DFT results

When tetragonal Ca2AgSn2 (space group P4/mbm) is calculated with r²SCAN, the plasma frequency is 3.53 eV, the Fermi-surface rms average of v_F is 6.37 ×10⁵ m/s, the product of resistivity and mean free path is 28.7 ×10⁻¹⁶ Ω m², the minimum plasma frequency is 1.82 eV, the ω_p,max is 4.13 eV and the ρλ along the most favorable axis is 22.3 ×10⁻¹⁶ Ω m².

When γ-NaFeO2 is calculated with r2SCAN+U, the G is 22.5 GPa, the Young's modulus is 61.0 GPa, the negative ratio of transverse to axial strain is 0.36, the D_calc is 3.31 g cm⁻³, the K is 64.9 GPa and the universal anisotropy index A^U is 2.4. Measurements on NaFeO2 (phase not stated) find a density of 4.05 g/cm³.

We ran r2SCAN shifted to the HSE06 gap on monoclinic Cs3SmF6 (space group C2/m) and found that its static refractive index n(0) is 1.47, its electronic dielectric constant is 2.17, its RI at 589 nm is 1.48, its double refraction at long wavelengths is 0.002, its optical anisotropy Δn (589 nm) is 0.002 and its Abbe number is 81.

When monoclinic CsFeI4 (space group P21/c) is calculated with r2SCAN+U+rVV10, the B/G is 2.06, the longitudinal sound velocity v_L is 1.99 km s⁻¹, the v_t is 1.08 km s⁻¹, the Debye-averaged speed of sound is 1.20 km s⁻¹, the Debye temperature T_D is 102 K and the minimum lattice thermal conductivity κ_min is 0.19 W/m·K.

We ran r²SCAN on orthorhombic LaCoGa2 (space group Cmcm) and found that its average net Bader charge per La atom is 1.30 e, its average net Bader charge per Co atom is -0.71 e and its average net Bader charge per Ga atom is -0.30 e.

When MgVPd2 (space group P4/mmm) is calculated with r²SCAN, the Fermi-level density of states is 0.50 per eV per atom.

When orthorhombic HAsO2 (space group Pna21) is calculated with r2SCAN + SOC, the spin splitting of the valence band is 0.00 meV and the conduction band spin-splitting energy is 55 meV.

When La2IrSn8 (space group P4/mmm) is calculated with r²SCAN, the La 5d electron count per atom (filled states) is 2.4, the normalized first moment of the occupied La 5d projected density of states about E_F is -3.19 eV, the La 4f electron count per atom (filled states) is 0.3, the normalized first moment of the occupied La 4f projected density of states about E_F is -1.30 eV, the Ir 5d electron count per atom (filled states) is 8.2 and the normalized first moment of the occupied Ir 5d projected density of states about E_F is -3.24 eV.

We ran HSE06 on monoclinic Rb3TbY2S6 (space group C2/m) (remark: 4f levels left out) and found that its computed minimum direct energy gap is 3.63 eV.

We ran r²SCAN on LaNi2Ir (space group R-3m) and found that its bulk modulus is 124 GPa.

When Rb3La2SmTe6 (space group C2/m) is calculated with r2SCAN+rVV10, the energy separation between the two highest valence bands is 0.00 eV.

When CrFe2PtN (space group P4/mmm) is calculated with r²SCAN, the real dielectric function ε_1(633 nm) is -5.0 and the optical dielectric constant (imaginary part, 633 nm) is 21.

We ran r2SCAN+U on monoclinic Na4Co3PaO8 (space group C2/m) and found that its O 2p electron count per atom (filled states) is 5.0 and its mean energy of the filled oxygen 2p states measured from the valence band edge is -2.72 eV.

When monoclinic TaNb4Au (space group P2/m) is calculated with r²SCAN, the distance between nearest gold atoms is 2.75 angstrom, the distance between nearest niobium atoms is 2.75 angstrom and the distance between nearest tantalum atoms is 2.75 angstrom.

We ran r²SCAN on double perovskite La2ZnPtO6 and found that its m_e* (DOS) is 2.1 m0, its 300 K effective density of conduction-band states N_C is 7.4e+19 cm⁻³, its splitting between the lowest and second-lowest conduction bands is 0.00 eV, its m_h is 2.2 m0, its hole DOS effective mass is 3.5 m0 and its N_V (300 K) is 1.6e+20 cm⁻³.

We ran r²SCAN on monoclinic PdAu2Sn6 (space group C2/m) and found that its density of states at the Fermi level with spin-orbit coupling is 0.35 per eV per atom.

When tetragonal YAu4 (space group I4/m) is calculated with r²SCAN, the volume per atom is 19.1 Å³/atom.

When cubic AcS (space group Fm-3m) is calculated with r2SCAN+rVV10, the average net Bader charge per Ac atom is 1.69 e and the average net Bader charge per S atom is -1.69 e.

We ran r2SCAN+rVV10 on C8H9NOS (space group P-1) and found that its EFG tensor eigenvalue V_zz for O is 16.4 ×10²¹ V/m², its asymmetry parameter η of the O EFG tensor is 0.47, its O quadrupolar coupling constant C_Q (absolute value) is 10.1 MHz, its highest O NQR frequency is 2.92 MHz, its EFG tensor eigenvalue V_zz for N is -7.71 ×10²¹ V/m² and its asymmetry parameter η of the N EFG tensor is 0.41.

We ran r²SCAN on tetragonal La2MnPt4Ge3 (space group P-4m2) and found that its max. atomic-sphere spin moment m_s is 3.92 Bohr magnetons.

When tetragonal CaAgScF6 (space group P42nm) is calculated with r2SCAN shifted to the HSE06 gap, the static refractive index n(0) is 1.50, the electronic dielectric constant is 2.24, the RI at 589 nm is 1.51, the double refraction at long wavelengths is 0.021, the optical anisotropy Δn (589 nm) is 0.021 and the Abbe number is 69.

We ran r2SCAN + SOC on hexagonal Ti6MnTe2 (space group P-62m) and found that its spin-only magnetisation is 0.21 T.

When trigonal K3CaMg2F9 (space group P-3m1) is calculated with r²SCAN, the m_e* (DOS) is 0.54 m0, the 300 K effective density of conduction-band states N_C is 9.9e+18 cm⁻³, the splitting between the lowest and second-lowest conduction bands is 2.07 eV, the m_h is 4.6 m0, the hole DOS effective mass is 15 m0 and the N_V (300 K) is 1.5e+21 cm⁻³.

When tetragonal Ta2NbSb (space group P42/mmc) is calculated with r²SCAN, the Sb 5p electron count per atom (filled states) is 3.4 and the normalized first moment of the occupied Sb 5p projected density of states about E_F is -4.55 eV.